{"compound": "Ti₂N", "space_group": "P4₂/mnm, no. 136", "system": "point defect Pt_Ti, chemical potentials bounded by the elemental phases or spontaneous vacancy formation, competing compounds not considered", "method": "r2SCAN", "remark": "not checked against measurements", "dissolution energy of Pt from bulk Pt (Ti-rich) [eV]": 2.84, "dissolution energy of Pt from bulk Pt (N-rich) [eV]": 0.64}